Computed values

Er3Rh3Ga8 (space group Immm)
functional: r2SCAN
shortest Ga–Ga bond length: 2.51 Å
nearest-neighbour bond length d(Rh–Ga): 2.53 Å
nearest-neighbour bond length d(Er–Rh): 2.92 Å
nearest-neighbour bond length d(Er–Ga): 3.00 Å

intermetallic CrFeIr<sub>2</sub> (space group Pmmm)
functional: r2SCAN
nearest-neighbour bond length d(Fe–Ir): 2.63 Å
nearest-neighbour bond length d(Cr–Ir): 2.65 Å

cubic Pb2SmAl3O8 (space group Pn-3m, no. 224)
functional: r2SCAN
nearest-neighbour bond length d(Al–O): 1.74 Å
nearest-neighbour bond length d(Sm–O): 2.31 Å
nearest-neighbour bond length d(Pb–O): 2.33 Å

Cs2RbAcCl6 (space group C2/m)
functional: r2SCAN+rVV10
nearest-neighbour bond length d(Ac–Cl): 2.86 Å
nearest-neighbour bond length d(Rb–Cl): 3.17 Å
nearest-neighbour bond length d(Cs–Cl): 3.44 Å

Rb<sub>3</sub>PaU<sub>3</sub>Te<sub>8</sub> (rubidium protactinium uranium telluride) (space group R-3m)
functional: r2SCAN+rVV10
nearest-neighbour bond length d(Pa–Te): 3.12 Å
nearest-neighbour bond length d(U–Te): 3.17 Å
nearest-neighbour bond length d(Rb–Te): 3.63 Å

intermetallic SrPtCu<sub>4</sub> (space group P-6m2)
functional: r2SCAN
shortest Cu–Cu bond length: 2.52 Å
nearest-neighbour bond length d(Pt–Cu): 2.57 Å
nearest-neighbour bond length d(Sr–Pt): 3.02 Å

intermetallic LaNi<sub>2</sub>Ga<sub>2</sub> (space group I4/mmm)
functional: r2SCAN
nearest-neighbour bond length d(Ni–Ga): 2.37 Å
nearest-neighbour bond length d(La–Ni): 3.25 Å

MnIn3Cl5 (space group I4/mcm)
functional: r2SCAN+U+rVV10
nearest-neighbour bond length d(Mn–Cl): 2.37 Å
nearest-neighbour bond length d(In–Cl): 3.03 Å

Ba<sub>6</sub>Au<sub>3</sub>Sb (barium gold antimonide) (space group P2<sub>1</sub>/m)
functional: r2SCAN
nearest-neighbour bond length d(Ba–Au): 3.23 Å
nearest-neighbour bond length d(Ba–Sb): 3.53 Å

Ta<sub>2</sub>CuSi (tantalum copper silicide) (space group Amm2)
functional: r2SCAN
nearest-neighbour bond length d(Cu–Si): 2.26 Å
nearest-neighbour bond length d(Ta–Cu): 2.61 Å

Hf<sub>4</sub>InSnC<sub>2</sub> (hafnium indium tin carbide) (space group P-6m2)
functional: r2SCAN
nearest-neighbour bond length d(Hf–C): 2.27 Å
nearest-neighbour bond length d(Hf–Sn): 3.07 Å
nearest-neighbour bond length d(Hf–In): 3.12 Å

intermetallic SrPd<sub>4</sub>Sn<sub>4</sub> (space group I4/m)
functional: r2SCAN
nearest-neighbour bond length d(Pd–Sn): 2.62 Å
nearest-neighbour bond length d(Sr–Pd): 3.35 Å

KCaScCl<sub>6</sub> (potassium calcium scandium chloride) (space group P-31c)
functional: r2SCAN+rVV10
nearest-neighbour bond length d(Sc–Cl): 2.50 Å
nearest-neighbour bond length d(Ca–Cl): 2.72 Å
nearest-neighbour bond length d(K–Cl): 3.09 Å

InGe2Te3 (space group Immm)
functional: r2SCAN+rVV10
nearest-neighbour bond length d(Ge–Te): 2.95 Å
nearest-neighbour bond length d(In–Te): 2.99 Å

Ta<sub>4</sub>AlGe (tantalum aluminum germanide) (space group P4/mcc)
functional: r2SCAN
shortest Al–Al bond length: 2.58 Å
shortest Ge–Ge bond length: 2.58 Å
nearest-neighbour bond length d(Ta–Ge): 2.67 Å

ScInSeS (space group R3m)
functional: r2SCAN
nearest-neighbour bond length d(Sc–S): 2.56 Å
nearest-neighbour bond length d(Sc–Se): 2.76 Å
nearest-neighbour bond length d(In–Se): 3.08 Å

LiSn2IBr4 (space group C2/m)
functional: r2SCAN+rVV10
nearest-neighbour bond length d(Li–Br): 2.71 Å
nearest-neighbour bond length d(Sn–Br): 2.90 Å
nearest-neighbour bond length d(Sn–I): 3.30 Å

YSbO<sub>2</sub>S (space group P2<sub>1</sub>/m)
functional: r2SCAN
nearest-neighbour bond length d(Sb–O): 2.04 Å
nearest-neighbour bond length d(Y–O): 2.28 Å
nearest-neighbour bond length d(Y–S): 2.68 Å

CaPtP2O7 (space group Imma)
functional: r2SCAN
nearest-neighbour bond length d(P–O): 1.48 Å
nearest-neighbour bond length d(Pt–O): 2.04 Å
nearest-neighbour bond length d(Ca–O): 2.27 Å

SrLaNiRuO<sub>6</sub> (space group Pc)
functional: r2SCAN+U
nearest-neighbour bond length d(Ru–O): 1.95 Å
nearest-neighbour bond length d(Ni–O): 2.04 Å
nearest-neighbour bond length d(La–O): 2.43 Å
nearest-neighbour bond length d(Sr–O): 2.49 Å

Hf<sub>4</sub>AuInC<sub>2</sub> (hafnium gold indium carbide) (space group P-6m2)
functional: r2SCAN
nearest-neighbour bond length d(Hf–C): 2.26 Å
nearest-neighbour bond length d(Hf–Au): 2.93 Å
nearest-neighbour bond length d(Hf–In): 3.13 Å

V2NiGe (space group P4/mmm)
functional: r2SCAN
nearest-neighbour bond length d(Ni–Ge): 2.53 Å
shortest V–V bond length: 2.53 Å

ScVIr2Sb2 (space group Pmn21)
functional: r2SCAN
nearest-neighbour bond length d(V–Ir): 2.43 Å
nearest-neighbour bond length d(Ir–Sb): 2.60 Å
nearest-neighbour bond length d(Sc–Ir): 2.72 Å

Ta<sub>4</sub>InC<sub>2</sub>S (space group P-6m2)
functional: r2SCAN
nearest-neighbour bond length d(Ta–C): 2.17 Å
nearest-neighbour bond length d(Ta–S): 2.58 Å
nearest-neighbour bond length d(Ta–In): 3.03 Å